| Compound | Symmetry | System | Method | Remark | Result |
|---|---|---|---|---|---|
| densified vitreous SiO2 | - | reaction Si-O + HCl → Si-Cl + H-O of one molecule with one Si-O bond, pre-reaction complex at one 1.65 Å bond chosen for a low-energy transition state, attacked Si bonded to 4 O, leaving O bonded to 2 Si, Si–O–Si angle 116° | r2SCAN+rVV10 | the glass is a bond-switching model | Si–O distance for the scissile bond (attacked to departing atom) 1.65 Å; Si(attacked)–Cl(molecule) distance 3.60 Å; Cl(molecule)–H(transferred) distance 1.29 Å; distance between the leaving-group oxygen and the transferring hydrogen 2.82 Å |
| β-Ga2O3 | C2/m | Cr on Ga's site, octahedral Ga site, charge +1, 2 unpaired electrons | hybrid DFT (HSE06) | its small supercell probably lowers the symmetry | on-site IFC of Cr (softest axis) 22.6 eV/Å²; Cr self-force constant in the principal direction of intermediate stiffness 23.4 eV/Å²; largest eigenvalue of the on-site force-constant matrix of Cr 26.8 eV/Å² |
| the gas-phase reaction Co(Me-amd)2 → Co(Me-amd) + Me-amd | - | Me-amd: N,N'-dimethylacetamidinato | a collision-limit estimate on ωB97M(2)//PBE0-D3(BJ) | not checked against measurements; a ground state's spin is unsure | upper-limit estimate of log10(k_∞ / s⁻¹) at T = 200 °C -23.0; upper-limit estimate of log10(k_∞ / s⁻¹) at T = 300 °C -15.4; upper-limit estimate of log10(k_∞ / s⁻¹) at T = 400 °C -10.1 |
| surface reaction HCOOH_ads → COOH_ads + H_ads on Ru(0001) with 5.9 × 10¹⁴ cm⁻² of preadsorbed O | - | A = 1.02 nm² | r2SCAN+rVV10//rev-vdW-DF2 | not checked against measurements | ΔE_r (each adsorbed species calculated separately) -0.13 eV |
| the reaction CH2CH* → C2H2* + H* on Si/Ti-terminated C54-TiSi2(131) (axes a < b < c) | - | - | harmonic transition-state theory on optB88-vdW//rev-vdW-DF2 | the same calculation in rev-vdW-DF2 missed its lab check on barriers | base-10 logarithm of the forward reaction rate constant in s⁻¹ at 200 °C 6.2; base-10 logarithm of the forward reaction rate constant in s⁻¹ at 300 °C 7.4; base-10 logarithm of the forward reaction rate constant in s⁻¹ at 400 °C 8.2; log10 of the site-normalized backward rate constant in s⁻¹ at unit coverages, 300 °C 8.0 |
| fluorinated monoclinic ZrO2(-111) surface with 18.0 F atoms per nm² | - | recoil ejection of F from the surface, F recoil perpendicular to and away from the surface, site 0.86 Å below the outermost atom, 2 F–Zr surface bonds, cell area 1.33 nm², 0 K | PBEsol on r2SCAN geometries | not checked against measurements | energy required to fully detach neutral F without re-optimisation of any atomic positions 7.14 eV |
| wurtzite GaN | P63mc | Ta_i, overall spin moment 0 μB when the defect charge is +3, 1 μB when it is +2 | HISS | the same atoms are lower as another defect; such values missed their lab check | energy released on relaxing charge state +3 from the equilibrium geometry of charge state +2 to its own 0.71 eV; Huang–Rhys factor in charge state +3, starting from the geometry of charge state +2 31; effective phonon energy ħΩ in charge state +3, along the +3/+2 configuration coordinate 19 meV; energy released on relaxing charge state +2 from the equilibrium geometry of charge state +3 to its own 0.69 eV; Huang–Rhys factor in charge state +2, starting from the geometry of charge state +3 43; effective phonon energy ħΩ in charge state +2, along the +3/+2 configuration coordinate 13 meV |
| the reaction Sc(N(CH3)2)3(g) + SiH2Cl2(g) → ScSi(s) + 3 CH3NCH2(g) + 3/2 H2(g) + 2 HCl(g) | - | - | CCSD(T) with measured sublimation enthalpies and rev-vdW-DF2's formation energy of the solid | - | 298 K reaction enthalpy 3.77 eV |
| the gas-phase abstraction AlH(CH3)2 + O → AlH(CH2)(CH3) + OH | - | - | transition-state theory with Eckart tunneling on CCSD(T)//ωB97X-D3(BJ) | this method's rates of abstraction were about tenfold off measurements; in ωB97M-V at 300 °C it's limited by collisions, so only an upper bound; overstated, as the saddle lies below the reactants; the pair may be trapped as a complex | log10 of the bimolecular rate constant in cm³/(molecule·s) at 100 °C (high-pressure limit) -9.2; log10 of the bimolecular rate constant in cm³/(molecule·s) at 200 °C (high-pressure limit) -9.2; log10 of the bimolecular rate constant in cm³/(molecule·s) at 300 °C (high-pressure limit) -9.1; log10 of the bimolecular rate constant in cm³/(molecule·s) at 400 °C (high-pressure limit) -9.1 |
| a-InGaZnO4 | - | O atom (bonded to 2 In and 1 Ga; 3.30 Å from the defect) at an O vacancy with one H 4.1 Å away (charge -1; as H on metal; the missing O was bonded to 2 Ga and 1 Zn; the metals nearest to the vacant site are In at 2.0 Å, In at 2.1 Å, In at 2.4 Å, Ga at 2.8 Å and Ga at 3.5 Å) | LAK on r2SCAN geometries | such values missed their lab check; a learned potential made the glass; it may ionize in a larger cell; metals trap two of the electrons, and in HSE06 such forms are almost never as stable as charge +1 | ¹⁷O quadrupole coupling C_Q (eQV_zz/h) 4.87 MHz |
| OH- and H-passivated Si(100)-2×1 (one of each per dimer, OH lining one side of the row and H the other) | - | Si atom (in F2Si; bonded to 2 F, and to O and Si of the surface) of reacted SiF2 (turned into F2HOSi (with OH from the slab, on Si)), adsorbed at a surface density of 0.85 × 10¹⁴ per cm² | PBEsol ΔSCF on r2SCAN+rVV10 geometries | not checked against measurements; the surface is metastable, as it has a lower form; other products may be lower | XPS chemical shift of Si 2p3/2 vs. Si bonded to 2 F in SiF2(g) -3.61 eV |
| dissociation of [Pd(C3H3O4)(H2O)3]⁺ into [Pd(C3H2O4)(H2O)2], H2O and H⁺ in water | - | ligand, in any protonation state: malonate | ωB97M-V/SMD//B3LYP-D4 with 12 explicit outer waters | this method missed its lab check; the method's mean absolute error on like measurements is 1.6 log units | acid dissociation constant (pKa) at 25 °C -0.9; Δ_rG° at 25 °C -5.0 kJ/mol |
| β-Si3N4 | - | P_Si-Vac_N, N site with 3 Si ligands, mean bond length 1.74 Å, net spin moment 1 μB when the charge is +1 and 0 μB when it is 0 | HISS + one-dimensional multiphonon theory with HSE06 coupling | one charge is never the lowest (negative U); such values missed their lab check badly, and real capture can be far faster | direct non-radiative multiphonon capture cross-section for holes at room temperature, defect initially in charge state 0 4.1e-17 cm² |
| gaseous BF3(SMe2) | - | name: (dimethyl sulfide)trifluoroboron | binary-encounter-Bethe (BEB) theory on Hartree-Fock orbitals with an ωB97M-V threshold | this method missed its lab check | peak total electron-impact ionisation cross-section 12.3 Å² |
| InN(0001) with co-adsorbed H on surrounding sites | - | reaction H2(g) + Cl* → H* + HCl(g) (exchange with a surface group; the molecule's H atom bonds to the surface group's Cl atom, and the rest of the molecule stays on the surface) at a surface In atom, H adatoms at 0.75 per surface atom, one of them on an adjacent In, 1.30 nm² cell | rev-vdW-DF2//r2SCAN+rVV10 | not checked against measurements | E_ads of the unreacted molecule (negative = bound) -0.15 eV; net reaction energy including product desorption, from separated reactants to separated products 1.29 eV |
| antipolar orthorhombic (Pbca) ZrO2 with Mg on 6.25% of the cation sites and compensating vacancies on 3.12% of the O sites | - | clamped to the polar phase's (001) plane at +2% biaxial strain, in its own lowest orientation, one quasi-random Zr30Mg2O62 cell | r2SCAN+rVV10 | not checked against measurements | energy difference from the polar Pca2_1 film, E − E_film(Pca2_1) -17.0 meV per formula unit |